Computed values

Ta$_{2}$GaC in R$\bar{3}$m | PET-MAD-S 1.6 (machine-learned potential) | arithmetic mean of the Voigt and Reuss shear moduli 64.54 GPa | polycrystalline Young's modulus (Hill) 171.8 GPa | elastic stiffness coefficient c$_{11}$ 281.6 GPa | elastic stiffness coefficient c$_{12}$ 108.5 GPa | elastic stiffness coefficient c$_{13}$ 121.8 GPa | elastic stiffness coefficient c$_{33}$ 256.5 GPa
Sr3Mg2Ag2Sb4 in P-3m1, on the lattice of Sr3Mg2Ag2As4 | PET-MAD-S 1.6 (machine-learned potential) | arithmetic mean of the Voigt and Reuss shear moduli 40.24 GPa | polycrystalline Young's modulus (Hill) 103.9 GPa | elastic stiffness coefficient c$_{11}$ 159.6 GPa | elastic stiffness coefficient c$_{12}$ 80.06 GPa | elastic stiffness coefficient c$_{13}$ 53.06 GPa | elastic stiffness coefficient c$_{33}$ 94.03 GPa
In$_{5}$AlN$_{3}$As$_{3}$ in P3m1 | PET-OMAD-S (machine-learned potential) | arithmetic mean of the Voigt and Reuss shear moduli 26.70 GPa | polycrystalline Young's modulus (Hill) 72.02 GPa | elastic stiffness coefficient c$_{11}$ 115.1 GPa | elastic stiffness coefficient c$_{12}$ 59.22 GPa | elastic stiffness coefficient c$_{13}$ 55.09 GPa | elastic stiffness coefficient c$_{33}$ 148.8 GPa
TiGaBr6 in R-3 | SevenNet-l3i5 (machine-learned potential) | arithmetic mean of the Voigt and Reuss shear moduli 13.11 GPa | polycrystalline Young's modulus (Hill) 32.25 GPa | elastic stiffness coefficient c$_{11}$ 32.98 GPa | elastic stiffness coefficient c$_{12}$ 7.23 GPa | elastic stiffness coefficient c$_{13}$ 14.43 GPa | elastic stiffness coefficient c$_{33}$ 46.48 GPa
ordered Ga$_{0.875}$Al$_{0.125}$As$_{0.25}$Sb$_{0.75}$ in Pm | PET-OMAD-S+D3(BJ) (machine-learned potential) | arithmetic mean of the Voigt and Reuss shear moduli 28.85 GPa | polycrystalline Young's modulus (Hill) 73.98 GPa | polycrystalline Poisson's ratio ν (Hill average) 0.282 | empirically estimated Vickers hardness 4.357 GPa | longitudinal wave velocity of the polycrystalline aggregate 4.141 km/s | transverse elastic wave velocity in the polycrystal 2.282 km/s
Ni$_{7}$Cu$_{2}$ in P$\bar{3}$1m | PET-OMat-S (machine-learned potential) | arithmetic mean of the Voigt and Reuss shear moduli 83.36 GPa | polycrystalline Young's modulus (Hill) 218.6 GPa | elastic stiffness coefficient c$_{11}$ 331.7 GPa | elastic stiffness coefficient c$_{12}$ 135.4 GPa | elastic stiffness coefficient c$_{13}$ 112.0 GPa | elastic stiffness coefficient c$_{33}$ 350.9 GPa
Ti$_{2}$NiAl$_{3}$ in R$\bar{3}$m, in the Hf$_{2}$NiAl$_{3}$ lattice | MACE-MPA-0 (machine-learned potential) | arithmetic mean of the Voigt and Reuss shear moduli 59.50 GPa | polycrystalline Young's modulus (Hill) 139.3 GPa | elastic stiffness coefficient c$_{11}$ 155.9 GPa | elastic stiffness coefficient c$_{12}$ 30.20 GPa | elastic stiffness coefficient c$_{13}$ 31.28 GPa | elastic stiffness coefficient c$_{33}$ 137.5 GPa
BeHg$_{3}$STe$_{3}$ in Amm2 | r²SCAN | arithmetic mean of the Voigt and Reuss shear moduli 17.64 GPa | polycrystalline Young's modulus (Hill) 47.11 GPa | polycrystalline Poisson's ratio ν (Hill average) 0.336 | longitudinal wave velocity of the polycrystalline aggregate 3.147 km/s | transverse elastic wave velocity in the polycrystal 1.566 km/s | Debye temperature from elastic wave velocities 169.1 K
KHgTlCl$_{6}$ in P312 | PET-OMAD-S (machine-learned potential) | arithmetic mean of the Voigt and Reuss shear moduli 3.09 GPa | polycrystalline Young's modulus (Hill) 8.64 GPa | elastic stiffness coefficient c$_{11}$ 29.59 GPa | elastic stiffness coefficient c$_{12}$ 20.47 GPa | elastic stiffness coefficient c$_{13}$ 10.34 GPa | elastic stiffness coefficient c$_{33}$ 11.51 GPa
Ba$_{3}$Ag$_{2}$Sb$_{4}$ in C2/m | PET-MAD-S 1.6 (machine-learned potential) | arithmetic mean of the Voigt and Reuss shear moduli 17.77 GPa | polycrystalline Young's modulus (Hill) 46.31 GPa | polycrystalline Poisson's ratio ν (Hill average) 0.303 | longitudinal wave velocity of the polycrystalline aggregate 3.192 km/s | transverse elastic wave velocity in the polycrystal 1.698 km/s | Debye temperature from elastic wave velocities 175.5 K
ordered YAs$_{0.5}$Sb$_{0.5}$ in P$\bar{3}$m1 | PET-MAD-S 1.6 (machine-learned potential) | arithmetic mean of the Voigt and Reuss shear moduli 45.91 GPa | polycrystalline Young's modulus (Hill) 111.8 GPa | maximum zone-centre vibrational frequency of the computational cell 218.4 cm⁻¹ | E − E(P63/mmc ordering) 33.85 meV per atom | polycrystalline Poisson's ratio ν (Hill average) 0.217 | longitudinal wave velocity of the polycrystalline aggregate 4.756 km/s
Zr2SnSe6 in P-31m | rev-vdW-DF2 | arithmetic mean of the Voigt and Reuss shear moduli 16.93 GPa | polycrystalline Young's modulus (Hill) 43.02 GPa | elastic stiffness coefficient c$_{11}$ 87.11 GPa | elastic stiffness coefficient c$_{12}$ 26.94 GPa | elastic stiffness coefficient c$_{13}$ 15.18 GPa | elastic stiffness coefficient c$_{33}$ 31.35 GPa
SrCoMgGa$_{2}$ in P4/mmm | MACE-MPA-0 (machine-learned potential) | arithmetic mean of the Voigt and Reuss shear moduli 32.63 GPa | polycrystalline Young's modulus (Hill) 81.71 GPa | elastic stiffness coefficient c$_{11}$ 159.4 GPa | elastic stiffness coefficient c$_{12}$ 9.57 GPa | elastic stiffness coefficient c$_{13}$ 8.72 GPa | elastic stiffness coefficient c$_{33}$ 124.6 GPa
CsScS$_{2}$ in P6$_{3}$/mmc | MACE-MPA-0 (machine-learned potential) | arithmetic mean of the Voigt and Reuss shear moduli 28.39 GPa | polycrystalline Young's modulus (Hill) 70.83 GPa | elastic stiffness coefficient c$_{11}$ 80.92 GPa | elastic stiffness coefficient c$_{12}$ 27.95 GPa | elastic stiffness coefficient c$_{13}$ 24.44 GPa | elastic stiffness coefficient c$_{33}$ 107.0 GPa
SrCaTeO$_{5}$ in P1 | PET-OMat-S (machine-learned potential) | arithmetic mean of the Voigt and Reuss shear moduli 23.74 GPa | polycrystalline Young's modulus (Hill) 65.25 GPa | polycrystalline Poisson's ratio ν (Hill average) 0.374 | longitudinal wave velocity of the polycrystalline aggregate 5.260 km/s | transverse elastic wave velocity in the polycrystal 2.360 km/s | Debye temperature from elastic wave velocities 312.4 K
MnFe$_{2}$Pt$_{2}$Pd in P4/mmm | PET-OMat-S (machine-learned potential) | arithmetic mean of the Voigt and Reuss shear moduli 69.76 GPa | polycrystalline Young's modulus (Hill) 183.1 GPa | elastic stiffness coefficient c$_{11}$ 271.4 GPa | elastic stiffness coefficient c$_{12}$ 71.20 GPa | elastic stiffness coefficient c$_{13}$ 136.7 GPa | elastic stiffness coefficient c$_{33}$ 236.8 GPa
Co5CuIn6 in Cmmm | r²SCAN (remark: doubtful) | arithmetic mean of the Voigt and Reuss shear moduli 56.55 GPa | polycrystalline Young's modulus (Hill) 146.4 GPa | polycrystalline Poisson's ratio ν (Hill average) 0.294 | longitudinal wave velocity of the polycrystalline aggregate 4.545 km/s | transverse elastic wave velocity in the polycrystal 2.454 km/s | Debye temperature from elastic wave velocities 327.6 K
ScZr2Ag3Al3 in Amm2 | PET-MAD-S 1.6 (machine-learned potential) | arithmetic mean of the Voigt and Reuss shear moduli 49.30 GPa | polycrystalline Young's modulus (Hill) 127.6 GPa | polycrystalline Poisson's ratio ν (Hill average) 0.294 | longitudinal wave velocity of the polycrystalline aggregate 5.204 km/s | transverse elastic wave velocity in the polycrystal 2.809 km/s | Debye temperature from elastic wave velocities 351.9 K
Ti2Co3Al3 in P4mm | EAM (force field) | arithmetic mean of the Voigt and Reuss shear moduli 42.63 GPa | polycrystalline Young's modulus (Hill) 112.2 GPa | elastic stiffness coefficient c$_{11}$ 143.0 GPa | elastic stiffness coefficient c$_{12}$ 80.90 GPa | elastic stiffness coefficient c$_{13}$ 86.99 GPa | elastic stiffness coefficient c$_{33}$ 123.3 GPa
In$_{6}$Se$_{5}$S in P3m1 | PET-OMAD-S+D3(BJ) (machine-learned potential) | arithmetic mean of the Voigt and Reuss shear moduli 18.65 GPa | polycrystalline Young's modulus (Hill) 47.73 GPa | elastic stiffness coefficient c$_{11}$ 72.79 GPa | elastic stiffness coefficient c$_{12}$ 25.81 GPa | elastic stiffness coefficient c$_{13}$ 19.18 GPa | elastic stiffness coefficient c$_{33}$ 55.33 GPa
NaAg2LaP2 in P-3m1 | PET-OMAD-S (machine-learned potential) | arithmetic mean of the Voigt and Reuss shear moduli 32.82 GPa | polycrystalline Young's modulus (Hill) 80.33 GPa | elastic stiffness coefficient c$_{11}$ 148.7 GPa | elastic stiffness coefficient c$_{12}$ 41.92 GPa | elastic stiffness coefficient c$_{13}$ 22.04 GPa | elastic stiffness coefficient c$_{33}$ 45.37 GPa
Al$_{6}$BP$_{7}$ in R3m | PET-OMat-S (machine-learned potential) | arithmetic mean of the Voigt and Reuss shear moduli 47.87 GPa | polycrystalline Young's modulus (Hill) 121.3 GPa | elastic stiffness coefficient c$_{11}$ 151.0 GPa | elastic stiffness coefficient c$_{12}$ 54.93 GPa | elastic stiffness coefficient c$_{13}$ 46.46 GPa | elastic stiffness coefficient c$_{33}$ 187.5 GPa
Zr$_{4}$Mo$_{3}$ in C2/m | PET-OMat-S (machine-learned potential) | arithmetic mean of the Voigt and Reuss shear moduli 34.15 GPa | polycrystalline Young's modulus (Hill) 93.98 GPa | polycrystalline Poisson's ratio ν (Hill average) 0.376 | longitudinal wave velocity of the polycrystalline aggregate 4.631 km/s | transverse elastic wave velocity in the polycrystal 2.063 km/s | Debye temperature from elastic wave velocities 258.4 K
delta-NbNi$_{3}$ | SevenNet-l3i5 (machine-learned potential) | arithmetic mean of the Voigt and Reuss shear moduli 53.18 GPa | polycrystalline Young's modulus (Hill) 146.5 GPa | polycrystalline Poisson's ratio ν (Hill average) 0.377 | longitudinal wave velocity of the polycrystalline aggregate 5.475 km/s | transverse elastic wave velocity in the polycrystal 2.432 km/s | Debye temperature from elastic wave velocities 352.8 K
La$_{2}$OsRu$_{2}$Ni in C2/m | MACE-MPA-0 (machine-learned potential) | arithmetic mean of the Voigt and Reuss shear moduli 32.26 GPa | polycrystalline Young's modulus (Hill) 90.05 GPa | polycrystalline Poisson's ratio ν (Hill average) 0.396 | longitudinal wave velocity of the polycrystalline aggregate 4.153 km/s | transverse elastic wave velocity in the polycrystal 1.727 km/s | Debye temperature from elastic wave velocities 219.3 K
CdS in P42/mnm | PET-OMat-S (machine-learned potential) | arithmetic mean of the Voigt and Reuss shear moduli 13.21 GPa | polycrystalline Young's modulus (Hill) 36.36 GPa | elastic stiffness coefficient c$_{11}$ 57.25 GPa | elastic stiffness coefficient c$_{12}$ 41.00 GPa | elastic stiffness coefficient c$_{13}$ 42.03 GPa | elastic stiffness coefficient c$_{33}$ 87.36 GPa [expt.: CdS (P63mc): Young's modulus 45 GPa; CdS (hexagonal, P63mc): shear modulus 15 GPa (293 K, polycrystal average from single-crystal data)]
Co$_{2}$Ag in I4/mmm | EAM (force field) | arithmetic mean of the Voigt and Reuss shear moduli 51.31 GPa | polycrystalline Young's modulus (Hill) 138.3 GPa | elastic stiffness coefficient c$_{11}$ 235.3 GPa | elastic stiffness coefficient c$_{12}$ 89.76 GPa | elastic stiffness coefficient c$_{13}$ 135.8 GPa | elastic stiffness coefficient c$_{33}$ 175.7 GPa
Ni$_{3}$Au$_{2}$Ga$_{2}$ in R$\bar{3}$m | PET-OMat-S (machine-learned potential) | arithmetic mean of the Voigt and Reuss shear moduli 23.47 GPa | polycrystalline Young's modulus (Hill) 66.09 GPa | polycrystalline Poisson's ratio ν (Hill average) 0.408 | longitudinal wave velocity of the polycrystalline aggregate 3.589 km/s | transverse elastic wave velocity in the polycrystal 1.415 km/s | Debye temperature from elastic wave velocities 196.4 K
ScGa3Al3Sb7 in R3m | PET-OMat-S+D3(BJ) (machine-learned potential) | arithmetic mean of the Voigt and Reuss shear moduli 22.02 GPa | polycrystalline Young's modulus (Hill) 57.60 GPa | elastic stiffness coefficient c$_{11}$ 84.29 GPa | elastic stiffness coefficient c$_{12}$ 32.30 GPa | elastic stiffness coefficient c$_{13}$ 29.30 GPa | elastic stiffness coefficient c$_{33}$ 99.72 GPa
TiIrGa$_{5}$ in P4/mmm | PET-OMat-S (machine-learned potential) | arithmetic mean of the Voigt and Reuss shear moduli 37.72 GPa | polycrystalline Young's modulus (Hill) 100.9 GPa | elastic stiffness coefficient c$_{11}$ 166.4 GPa | elastic stiffness coefficient c$_{12}$ 58.78 GPa | elastic stiffness coefficient c$_{13}$ 80.75 GPa | elastic stiffness coefficient c$_{33}$ 159.8 GPa
Ag$_{7}$Cu in Fmmm | EAM (force field) | arithmetic mean of the Voigt and Reuss shear moduli 33.68 GPa | polycrystalline Young's modulus (Hill) 91.87 GPa | polycrystalline Poisson's ratio ν (Hill average) 0.364 | longitudinal wave velocity of the polycrystalline aggregate 3.914 km/s | transverse elastic wave velocity in the polycrystal 1.812 km/s | Debye temperature from elastic wave velocities 238.4 K
ordered Cd$_{0.25}$Zn$_{0.75}$Se in I$\bar{4}$2m | GGA-PBEsol | arithmetic mean of the Voigt and Reuss shear moduli 24.46 GPa | polycrystalline Young's modulus (Hill) 64.82 GPa | elastic stiffness coefficient c$_{11}$ 82.07 GPa | elastic stiffness coefficient c$_{12}$ 51.87 GPa | elastic stiffness coefficient c$_{13}$ 51.77 GPa